Calculations on Hf2TiSe6 (P-31m) with LDA yield an electronic density of states near the Fermi level (within about 0.2 eV) of 0.164 states/eV per atom.
Calculations on Sc2InSe (P63/mmc) with PET-OMAD-S (machine-learned potential) yield an elastic stiffness constant C44 of 58.16 GPa, a VRH Poisson's ratio of 0.273, an isotropic aggregate VP of 4.817 km/s, a S-wave velocity of the polycrystalline material of 2.694 km/s and a Debye characteristic temperature from elastic data of 319.8 K.
With LDA, we obtain for Ag2GaS3 (Cc) (remark: doubtful: it includes the strain energy of another functional's geometry) an E_form of -0.38 eV atom⁻¹.
With PBEsol, we obtain for a Hf3MnIr2(110) slab (P4/mmm) (6.9 Å film) a total magnetic moment per atom of 0.27 Bohr magnetons per atom.
With BLYP, we obtain for InGaSe2Te2 (P1) (remark: doubtful) a direction-averaged hole mass mh (harmonic mean) of 0.406 mₑ.
With v2-sregTM, we obtain for Na3LiC4N4 (Pm) a me* of 2.02 mₑ.
With r²SCAN, we obtain for a Sr4SnP(101) slab (P4/mmm) (17.4 Å film) a surface energy γ of 0.44 J/m2.
Calculations on a HfCo2Al5(100) slab (I4/mmm) (7.9 Å film) with PET-OMat-S (machine-learned potential) yield a surface energy γ of 1.92 J/m2.
Calculations on Sn2Si5C2Ge5 (P1) with SOGGA yield an electronic density of states near the Fermi level (within about 0.4 eV) of 0.130 states/eV per atom.
Calculations on a Mn3Sn2(10-11) slab (R-3m) (17.8 Å film) with PBEsol (remark: not the ground state; doubtful) yield a mean nearest-neighbour distance of 2.489 Å and a film thickness (nucleus to nucleus) of 17.17 Å.
Calculations on H substituting for O (site 3 of 4) in CaAl2O4 (P21/m) (12.5% H) with LDA yield a total spin moment per cell of 0.985 μB and a maximum spin magnetic moment on a single atom of 0.090 μB.
With r²SCAN, we obtain for AgCu2I4 (I-4) a lattice parameter a of 6.186 Å and a length of lattice vector c of 11.90 Å.
Calculations on an ultrathin sheet of MnCoTe2 (P-4m2) (2 layers) with HSE06 (remark: doubtful) yield an ionisation energy of 5.28 eV.
With HSE06, we obtain for Bi substituting for Se in Ag3AuSe2 (I4132) (1 in 8) a calculated E_LUMO − E_HOMO of 0.000 eV.
Calculations on Cs4Na2Li2Te3Se (Fmm2) with LDA yield a calculated band gap Eg of 2.18 eV.
With HSE06, we obtain for a RbNiBr3(11-20) slab (P63/mmc) (14.5 Å film) (remark: not the ground state) a maximum spin magnetic moment on a single atom of 1.647 μB.
With vdW-DF-C09, we obtain for a (101) film of ScAgAs2 (about 11 Å thick (on the ordered crystal's own axes)) a WF of 3.30 eV.
Calculations on Pd4TeSe3I8 (Cm) with rev-vdW-DF2 yield an E_form of -0.41 eV atom⁻¹.
With r²SCAN, we obtain for Sn substituting for Si (site 2 of 2) in Ge9Si2C (P3m1) (1 in 6) an electronic density of states near the Fermi level (within about 0.4 eV) of 0.087 states/eV per atom.
Calculations on SrCaZnS3 (Cmcm) with r²SCAN yield a density of 3.430 g/cm^3, a mean nearest-neighbour distance of 2.534 Å, a lattice parameter a of 3.977 Å, a unit cell dimension b of 13.15 Å, a length of lattice vector c of 10.71 Å and an average distance between Sr and its 6 nearest neighbours of 3.063 Å.
With HSE06, we obtain for the (10-10) surface of Y3CoAl3Sn2 (P-62m) (12.4 Å film) (remark: doubtful: it includes the strain energy of another functional's geometry) a surface energy γ of 1.12 J/m2.
Calculations on PtPd2Te6 (P-3m1) with r²SCAN yield a lattice parameter a of 4.068 Å and a length of lattice vector c of 15.84 Å.
Calculations on a HfZrAsP(11-20) slab (P-3m1) (7.4 Å film) with r²SCAN yield a surface energy γ of 1.74 J/m2.
With r2SCAN+rVV10, we obtain for an ultrathin sheet of Pt2Se3Te (C2/m) (2 layers) an EA of 4.63 eV.